DFT results

Crystal; Space group; Functional; Shear modulus [GPa]; Young's modulus [GPa]; experiment
MgTi7V7O24(SO4); P1; r²SCAN+U; 45; 120; -
Sr3GeO; Pnma; DFT (r2SCAN); 36; 86; -
Zr3PbB5; P-6m2; DFT (r2SCAN); 101; 239; -
Ba4Cu5Ag; C2/m; DFT (r2SCAN); 9; 24; -
ordered inverse spinel Mg2TiO4; -; DFT (PBEsol); 72; 187; -
Ta5AlC6; C2/m; DFT (r2SCAN); 221; 538; -
CsSe4S5; P-1; r²SCAN+rVV10; 6; 16; -
Zr2Co2Ga3Al7; I4mm; DFT (r2SCAN); 78; 192; -
V2Al3C; P63/mmc; r²SCAN+rVV10; 49; 131; -
gamma′-V2O5; -; r²SCAN+U; 21; 52; -
LiZn2Be2AlS6; Pna21; DFT (r2SCAN); 39; 100; -
Ag2NiO2; R-3m; r²SCAN+U; 33; 92; -
Na2HfP2; P-3m1; DFT (r2SCAN); 33; 79; -
SrPb4Bi5Cu5O10Se5; P4/n; DFT (r2SCAN); 21; 53; -
Sr2YSe3; I4/mmm; r²SCAN+rVV10; 36; 90; -
Li3Ge; Fm-3m; DFT (r2SCAN); 25; 61; -
Sc6Ta3C6S2Br; P-3m1; DFT (r2SCAN); 118; 286; -
Ti5Ta3Al2B8C2; P63/mmc; DFT (r2SCAN); 184; 432; -
Mg11As4Se5; C2/m; DFT (r2SCAN); 24; 62; -
Ca3Y2SiS4; C2/m; DFT (r2SCAN); 45; 110; -
IrPd2Al2Pb; I4/mmm; DFT (r2SCAN); 38; 98; -
Zn2P2S6; P-1; r²SCAN+rVV10; 14.1; 34.9; -
AgZnAl; P-3m1; DFT (r2SCAN); 18; 50; -
CsTa14W2Si16N40; Amm2; DFT (r2SCAN); 47; 119; -
Si3N4; R-3; DFT (r2SCAN); 129; 328; "Si3N4 (P63/m): Young's modulus 290 GPa (hot-pressed engineering ceramic); Si3N4 (β, P63/m): shear modulus 122 GPa"
In2Se; P-3m1; r²SCAN+rVV10; 18; 46; -
Mn8Pt7Si; I4/mmm; DFT (r2SCAN); 77; 200; -
CaTbFe2Si4; Pm; DFT (PBEsol); 67; 170; -
Ti3C2As; P63/mmc; DFT (PBEsol); 93; 242; -
Mg3Sc4O6N2; I4/mmm; DFT (r2SCAN); 132; 318; -
GaTiV2N2; P63/mmc; DFT (r2SCAN); 144; 345; -
YPdIn2; Cmcm; DFT (r2SCAN); 41; 107; -